Relaxed structures from a DFT study of S on As's site at the As core of the 90° Shockley partial in AlAs (F-43m)

They can include metastable forms and reference structures, such as a clean host or a free molecule. Learned potentials proposed many of the starting structures, and made any amorphous part.

The defect in the dipole's cell (Al288As287S, charge +1), relaxed in r2SCAN:
576
Lattice="19.6482 -19.728 0.0167 22.0094 19.728 -0.0284 0 0 16.0645" pbc="T T T"
Al 22.735 -16.023 0.011
Al 18.008 -12.732 0.009
As 10.991 -10.263 0.023
As 17.978 -10.269 0.007
Al 20.302 -9.449 0.005
As 20.342 -6.986 0.006
As 27.229 -7.003 0.002
Al 22.66 -6.16 0.004
Al 29.535 -6.23 0.034
Al 8.613 -6.122 0.017
As 8.518 -3.667 0.017
As 22.797 -3.695 0.001
Al 3.813 -2.862 0.009
Al 18.215 -2.866 0.001
As 18.586 -0.424 -0.006
Al 1.099 0.419 0.012
Al 7.93 0.402 0.038
As 35.471 2.822 0.001
As 21.198 2.878 -0.004
Al 23.524 3.717 -0.005
Al 16.687 3.758 -0.001
As 30.653 6.118 0.04
As 16.754 6.203 0.007
As 23.637 6.175 0
Al 19.051 6.999 0.002
Al 25.965 6.992 0.006
Al 32.99 6.978 0.005
As 12.152 9.423 -0.009
As 19.069 9.453 0.008
As 26.001 9.455 0.002
Al 14.448 10.22 0.019
Al 21.37 10.281 -0.002
Al 28.329 10.283 0.013
As 21.325 12.742 -0.006
As 28.3 12.747 -0.005
Al 16.73 13.471 -0.004
Al 23.634 13.569 -0.011
As 23.507 16.027 -0.025
As 3.433 -0.416 0.069
Al 30.63 3.639 0.103
As 14.424 12.692 0.072
Al 31.917 -3.011 0.239
Al 13.978 0.615 0.25
As 32.488 -0.615 0.726
Al 11.652 0.605 1.359
As 34.782 -0.618 1.754
As 12.261 -3.574 1.858
As 28.853 -0.476 1.941
Al 24.373 0.432 1.937
As 10.969 2.932 1.92
As 16.975 -16.842 2.01
Al 19.293 -16.012 2.015
As 19.174 -13.556 2.014
As 26.063 -13.528 1.99
Al 14.481 -12.757 2.019
Al 21.487 -12.736 2.013
As 14.477 -10.276 2.013
As 21.453 -10.276 2.01
As 28.333 -10.282 1.999
Al 30.646 -9.538 2.014
Al 9.831 -9.395 2.035
Al 16.815 -9.445 2.017
Al 23.759 -9.45 2.011
As 30.638 -7.099 2.022
As 16.859 -6.976 2.021
As 23.792 -6.991 2.008
As 9.844 -6.904 2.023
Al 19.196 -6.157 2.015
Al 26.099 -6.187 2.009
Al 12.195 -6.057 1.953
As 5.028 -3.669 2.025
As 19.336 -3.694 2.02
As 26.219 -3.723 1.992
Al 35.153 -3.044 2.032
Al 21.674 -2.858 2.006
Al 28.525 -2.933 2.013
Al 14.706 -2.814 1.986
As 22.027 -0.408 1.987
Al 17.548 0.411 2.033
Al 39.318 0.436 1.966
As 4.225 2.869 1.998
As 17.769 2.873 2.008
As 24.696 2.88 1.993
Al 34.201 3.587 2.017
Al 20.07 3.706 2.009
Al 27.059 3.686 2.004
Al 6.489 3.751 1.962
Al 13.234 3.793 1.97
As 34.151 6.082 2.001
As 13.294 6.232 2.005
As 20.179 6.165 2.011
As 27.143 6.153 2.01
Al 8.712 7.002 1.958
Al 15.599 6.992 2.011
Al 22.487 7 2.01
As 15.605 9.445 2.026
As 22.523 9.463 2.009
As 29.517 9.45 2.022
Al 17.907 10.249 2.014
Al 24.841 10.292 2.008
As 17.865 12.707 2.018
As 24.81 12.756 2.001
Al 20.157 13.548 2
Al 27.133 13.595 2.005
As 20.016 16.007 1.976
Al 22.313 16.85 1.976
As 21.982 19.304 1.981
Al 32.923 -6.322 2.136
Al 7.357 -2.791 2.059
As 15.274 -0.419 2.064
Al 4.642 0.423 2.053
As 31.77 2.77 2.149
Al 29.487 6.966 2.051
As 7.021 -0.343 2.178
As 32.897 -3.883 2.252
Al 31.077 0.405 2.476
As 11.796 -0.387 3.675
Al 11.204 -2.759 3.928
As 38.113 -0.423 3.916
Al 27.704 0.417 3.9
Al 35.745 0.428 3.896
Al 9.865 3.778 3.95
As 20.44 -16.852 4.022
Al 22.744 -16.025 4.026
As 15.679 -13.562 4.022
As 22.628 -13.569 4.021
Al 18.008 -12.736 4.021
Al 24.927 -12.747 4.015
As 10.994 -10.274 4.034
As 17.982 -10.275 4.02
As 24.882 -10.293 4.016
Al 20.305 -9.453 4.018
Al 27.184 -9.502 4.01
Al 13.319 -9.397 4.014
As 27.183 -7.06 4.017
As 20.347 -6.992 4.017
As 13.34 -6.908 3.993
Al 29.494 -6.348 4.03
Al 22.662 -6.162 4.014
Al 15.701 -6.119 4.027
Al 8.686 -6.005 4.034
As 29.497 -3.926 4.008
As 15.808 -3.653 4.036
As 22.801 -3.702 4.008
As 8.713 -3.49 4.038
Al 3.788 -2.873 4.021
Al 25.118 -2.879 4.001
Al 18.191 -2.849 4.025
As 3.439 -0.421 4.014
As 25.408 -0.423 3.976
Al 1.121 0.423 3.995
Al 14.093 0.391 4.038
Al 20.923 0.424 4.029
As 28.217 2.838 4.031
As 14.325 2.865 3.964
As 21.212 2.877 4.013
As 35.453 2.864 4.008
As 7.563 3.011 3.996
Al 16.62 3.69 4.005
Al 23.538 3.713 4.006
Al 37.799 3.707 3.985
As 9.855 6.225 3.96
As 16.718 6.153 4.018
As 23.651 6.177 4.012
Al 12.152 7.007 4.009
Al 19.023 6.972 4.015
Al 25.979 7.004 4.015
Al 32.993 6.964 4.017
As 12.147 9.447 4.019
As 19.052 9.431 4.018
As 26.024 9.476 4.013
Al 14.459 10.201 4.049
Al 21.354 10.269 4.014
Al 28.356 10.323 4.022
As 21.312 12.731 4.008
As 28.361 12.809 4.008
Al 16.721 13.494 4.036
Al 23.62 13.56 4.004
As 23.487 16.017 3.987
Al 18.88 16.852 3.985
As 36.283 -3.776 4.055
As 18.583 -0.406 4.081
Al 30.624 3.625 4.147
As 30.652 6.106 4.08
As 14.447 12.641 4.095
Al 31.7 -3.043 4.272
Al 8.044 0.611 4.271
As 31.194 -0.627 4.801
Al 10.366 0.6 5.382
As 28.883 -0.62 5.78
As 34.808 -0.48 5.928
Al 39.304 0.426 5.935
As 10.979 2.934 5.936
As 16.957 -16.85 6.023
Al 19.281 -16.023 6.029
As 19.165 -13.564 6.032
As 26.06 -13.528 6.037
Al 14.517 -12.716 6.03
Al 21.48 -12.745 6.03
As 21.443 -10.284 6.029
As 28.335 -10.282 6.019
As 14.494 -10.248 6.018
Al 23.749 -9.461 6.022
Al 30.643 -9.514 6.045
Al 9.832 -9.4 6.042
Al 16.83 -9.435 6.026
As 16.873 -6.974 6.021
As 23.774 -7.005 6.026
As 9.843 -6.909 6.038
Al 19.208 -6.157 6.024
Al 26.082 -6.218 6.026
Al 12.192 -6.058 6.022
As 26.165 -3.765 6.023
As 5.001 -3.7 6.023
As 19.351 -3.699 6.02
As 12.251 -3.571 6.022
Al 28.469 -3.039 6.006
Al 21.69 -2.864 6.021
Al 35.125 -2.942 6.042
Al 7.319 -2.809 6.029
As 22.046 -0.417 6.028
Al 24.361 0.441 6.006
As 4.214 2.873 6.024
As 17.744 2.871 6.019
As 24.683 2.888 6.02
Al 13.266 3.721 5.981
Al 20.059 3.696 6.016
Al 27.033 3.706 6.019
Al 6.488 3.75 6.03
As 13.289 6.176 6.002
As 20.171 6.159 6.023
As 27.136 6.168 6.028
As 34.199 6.165 6.025
Al 8.713 6.998 5.98
Al 15.59 6.968 6.031
Al 22.483 6.991 6.018
As 22.516 9.454 6.021
As 29.513 9.462 6.036
Al 17.906 10.234 6.029
Al 24.835 10.279 6.019
As 17.876 12.686 6.03
As 24.798 12.741 6.011
Al 20.159 13.552 6.015
Al 27.12 13.573 6.009
As 20.034 16.016 5.997
Al 22.326 16.858 5.998
As 22.001 19.316 5.971
As 30.64 -7.071 6.055
Al 32.937 -6.304 6.113
Al 14.666 -2.791 6.063
As 6.746 -0.411 6.102
Al 4.473 0.412 6.061
Al 17.379 0.422 6.073
Al 34.276 3.704 6.052
Al 29.478 6.984 6.065
As 15.606 9.419 6.054
As 32.91 -3.862 6.203
As 14.995 -0.345 6.186
As 31.945 2.835 6.175
Al 32.598 0.461 6.485
As 10.22 -0.405 7.682
Al 10.837 -2.785 7.936
Al 27.947 0.423 7.918
Al 35.969 0.407 7.882
As 20.431 -16.854 8.04
Al 22.733 -16.025 8.043
As 15.681 -13.554 8.042
As 22.631 -13.563 8.039
Al 18.01 -12.73 8.042
Al 24.921 -12.704 8.031
As 17.98 -10.267 8.04
As 24.895 -10.253 8.032
Al 27.205 -9.463 8.025
Al 13.328 -9.423 8.032
Al 20.304 -9.448 8.038
As 13.37 -6.951 8.008
As 20.344 -6.985 8.038
As 27.227 -7.006 8.035
Al 22.662 -6.159 8.036
Al 8.612 -6.123 8.049
Al 15.721 -6.144 8.031
As 36.277 -3.8 8.026
As 8.516 -3.667 8.049
As 15.857 -3.688 8.027
As 22.806 -3.695 8.035
Al 3.81 -2.863 8.043
Al 18.217 -2.866 8.031
Al 25.128 -2.865 8.029
As 18.587 -0.423 8.025
As 25.57 -0.418 7.956
As 38.264 -0.433 7.973
Al 1.098 0.418 8.045
Al 20.904 0.426 8.014
As 35.474 2.836 8.042
As 7.626 2.876 8.01
As 21.198 2.878 8.027
As 28.246 2.861 8.007
As 14.404 3.016 8.016
Al 23.525 3.716 8.025
Al 37.802 3.714 8.017
Al 9.882 3.761 7.951
Al 16.686 3.76 8.033
As 9.852 6.206 7.982
As 16.752 6.205 8.042
As 23.637 6.174 8.031
Al 12.158 6.973 8.011
Al 19.049 7.002 8.034
Al 25.966 6.991 8.036
Al 32.991 6.976 8.037
As 12.153 9.416 8.021
As 19.066 9.455 8.04
As 26.001 9.454 8.032
Al 21.367 10.284 8.03
Al 28.328 10.282 8.043
As 21.321 12.745 8.026
As 28.299 12.746 8.026
Al 16.72 13.479 8.03
Al 23.631 13.569 8.021
As 23.503 16.028 8.011
Al 18.885 16.832 8.01
As 10.992 -10.264 8.055
Al 29.532 -6.224 8.052
As 29.609 -3.754 8.054
As 3.432 -0.417 8.103
Al 7.928 0.4 8.07
Al 30.635 3.634 8.134
As 30.655 6.115 8.073
Al 14.452 10.211 8.062
As 14.429 12.663 8.108
Al 31.917 -3.017 8.275
Al 13.978 0.615 8.283
As 32.482 -0.614 8.773
Al 11.652 0.604 9.392
As 34.782 -0.615 9.776
As 12.261 -3.574 9.89
As 16.976 -16.842 10.045
Al 19.293 -16.012 10.049
As 19.174 -13.556 10.047
As 26.064 -13.527 10.022
Al 21.487 -12.736 10.046
As 14.477 -10.276 10.046
As 21.452 -10.276 10.044
As 28.335 -10.281 10.029
Al 30.648 -9.536 10.038
Al 16.815 -9.444 10.049
Al 23.759 -9.45 10.043
As 30.641 -7.097 10.044
As 23.791 -6.991 10.042
Al 19.196 -6.157 10.047
Al 26.098 -6.187 10.038
Al 12.195 -6.057 9.984
As 26.216 -3.722 10.043
Al 35.159 -3.04 10.045
Al 21.675 -2.858 10.036
Al 14.706 -2.814 10.017
As 28.861 -0.474 9.982
As 22.029 -0.407 10.019
Al 24.376 0.432 9.967
Al 39.319 0.436 9.999
As 4.225 2.869 10.03
As 10.969 2.932 9.953
As 17.769 2.873 10.039
As 24.696 2.88 10.024
Al 20.07 3.706 10.04
Al 27.058 3.687 10.034
Al 6.49 3.752 9.994
Al 13.234 3.792 10.003
As 34.151 6.082 10.037
As 13.295 6.231 10.038
As 20.18 6.165 10.041
As 27.143 6.154 10.041
Al 8.713 7.003 9.989
Al 22.488 7.001 10.04
As 22.523 9.463 10.039
Al 17.908 10.248 10.05
Al 24.841 10.292 10.039
As 17.868 12.706 10.048
As 24.81 12.756 10.032
Al 20.159 13.548 10.036
Al 27.133 13.595 10.036
As 20.019 16.007 10.029
Al 22.316 16.85 10.02
As 21.983 19.304 10.017
Al 14.481 -12.757 10.052
Al 9.831 -9.395 10.066
As 16.859 -6.975 10.053
As 9.844 -6.904 10.055
As 5.028 -3.669 10.058
As 19.336 -3.694 10.05
Al 28.521 -2.931 10.056
Al 7.357 -2.791 10.091
As 15.274 -0.419 10.096
Al 4.642 0.423 10.086
Al 17.548 0.411 10.064
Al 34.2 3.588 10.056
Al 15.6 6.99 10.051
Al 29.487 6.968 10.081
As 15.608 9.441 10.071
As 29.517 9.451 10.053
Al 32.925 -6.316 10.15
As 7.021 -0.343 10.211
As 31.767 2.774 10.194
As 32.904 -3.874 10.326
Al 31.09 0.402 10.51
As 11.796 -0.387 11.708
Al 27.703 0.422 11.931
Al 35.735 0.41 11.913
Al 24.929 -12.745 12.047
As 24.885 -10.292 12.049
Al 27.187 -9.501 12.04
Al 13.319 -9.397 12.046
As 27.183 -7.058 12.049
As 20.345 -6.993 12.05
As 13.34 -6.908 12.025
Al 29.493 -6.354 12.044
Al 22.659 -6.162 12.047
As 22.791 -3.701 12.043
Al 25.105 -2.875 12.037
Al 11.204 -2.759 11.96
As 3.44 -0.42 12.049
As 25.407 -0.42 12.011
As 38.107 -0.424 11.95
Al 1.123 0.424 12.029
As 14.325 2.865 11.997
As 21.212 2.877 12.044
As 35.451 2.851 12.046
As 7.564 3.014 12.029
Al 16.622 3.687 12.039
Al 23.537 3.714 12.036
Al 37.797 3.703 12.019
Al 9.866 3.781 11.982
As 9.857 6.23 11.992
As 23.651 6.177 12.043
Al 12.154 7.01 12.041
Al 19.025 6.969 12.048
Al 25.978 7.005 12.046
Al 32.992 6.967 12.05
As 12.148 9.454 12.049
As 26.025 9.476 12.044
Al 21.358 10.267 12.047
As 21.316 12.728 12.041
As 28.362 12.81 12.039
Al 23.624 13.559 12.038
As 23.492 16.017 12.026
Al 18.866 16.854 12.031
As 20.443 -16.851 12.055
Al 22.747 -16.024 12.058
As 15.677 -13.566 12.054
As 22.63 -13.567 12.054
Al 18.007 -12.738 12.054
As 10.993 -10.272 12.067
As 17.981 -10.276 12.052
Al 20.303 -9.454 12.051
Al 15.7 -6.119 12.058
Al 8.687 -6.004 12.066
As 29.515 -3.933 12.062
As 36.252 -3.782 12.094
As 15.806 -3.653 12.068
As 8.714 -3.489 12.07
Al 3.792 -2.872 12.057
Al 18.189 -2.849 12.055
As 18.583 -0.407 12.112
Al 14.093 0.391 12.07
Al 20.922 0.424 12.059
As 28.212 2.843 12.066
As 16.722 6.149 12.053
As 30.649 6.114 12.114
As 19.056 9.428 12.051
Al 14.458 10.207 12.089
Al 28.356 10.324 12.053
As 14.448 12.665 12.126
Al 16.735 13.488 12.067
Al 30.614 3.636 12.177
Al 31.712 -3.043 12.309
Al 8.045 0.613 12.303
As 31.201 -0.647 12.862
Al 10.367 0.601 13.414
As 28.876 -0.622 13.815
Al 28.452 -3.034 14.033
As 34.776 -0.503 13.951
Al 24.355 0.445 14.036
Al 39.302 0.425 13.965
As 10.979 2.936 13.968
Al 13.267 3.722 14.013
Al 20.06 3.694 14.048
As 13.29 6.178 14.034
Al 8.721 7.008 14.012
As 24.801 12.74 14.044
Al 20.166 13.549 14.048
Al 27.122 13.573 14.042
As 20.03 16.013 14.03
Al 22.325 16.859 14.031
As 22 19.316 14.004
As 16.959 -16.852 14.055
Al 19.283 -16.022 14.061
As 19.165 -13.564 14.064
As 26.067 -13.52 14.069
Al 14.516 -12.718 14.063
Al 21.481 -12.744 14.063
As 21.443 -10.284 14.061
As 28.347 -10.266 14.05
As 14.493 -10.249 14.051
Al 23.75 -9.461 14.054
Al 30.658 -9.502 14.076
Al 9.832 -9.399 14.074
Al 16.829 -9.436 14.059
As 16.871 -6.975 14.053
As 23.774 -7.005 14.058
As 30.645 -7.039 14.084
As 9.843 -6.908 14.07
Al 32.943 -6.317 14.14
Al 19.205 -6.158 14.057
Al 26.08 -6.219 14.058
Al 12.192 -6.058 14.054
As 26.155 -3.766 14.056
As 5.006 -3.7 14.056
As 19.345 -3.7 14.053
As 12.251 -3.571 14.055
Al 21.68 -2.863 14.054
Al 35.107 -2.947 14.074
Al 7.322 -2.807 14.061
Al 14.666 -2.792 14.095
As 6.748 -0.409 14.135
As 22.042 -0.416 14.06
Al 4.476 0.415 14.094
Al 17.379 0.42 14.105
As 4.219 2.877 14.056
As 17.745 2.868 14.052
As 24.68 2.891 14.052
Al 27.029 3.711 14.052
Al 34.276 3.705 14.081
Al 6.493 3.756 14.062
As 20.174 6.157 14.055
As 27.133 6.171 14.061
As 34.198 6.165 14.057
Al 15.591 6.967 14.063
Al 22.485 6.99 14.051
Al 29.475 6.989 14.098
As 15.609 9.422 14.086
As 22.52 9.452 14.053
As 29.512 9.466 14.068
Al 17.913 10.228 14.061
Al 24.838 10.278 14.052
As 17.882 12.682 14.062
S 32.906 -3.855 14.228
As 14.995 -0.346 14.218
As 31.939 2.845 14.203
Al 32.588 0.482 14.524
As 10.221 -0.405 15.713
Al 35.958 0.389 15.915
As 13.369 -6.951 16.041
Al 10.839 -2.784 15.968
As 25.561 -0.416 15.985
As 38.258 -0.434 16.001
Al 20.902 0.426 16.047
Al 27.935 0.425 15.952
As 7.628 2.878 16.043
As 28.242 2.862 16.037
As 14.404 3.015 16.048
Al 37.801 3.709 16.047
Al 9.883 3.764 15.983
As 9.854 6.211 16.015
Al 12.159 6.976 16.042
Al 18.865 16.833 16.027
As 20.433 -16.853 16.072
As 15.679 -13.558 16.073
As 22.633 -13.561 16.071
Al 24.923 -12.702 16.063
As 24.898 -10.251 16.064
Al 27.209 -9.462 16.059
Al 13.327 -9.423 16.064
Al 15.72 -6.145 16.064
As 29.63 -3.757 16.056
As 36.238 -3.806 16.051
As 15.855 -3.689 16.06
Al 25.116 -2.862 16.059
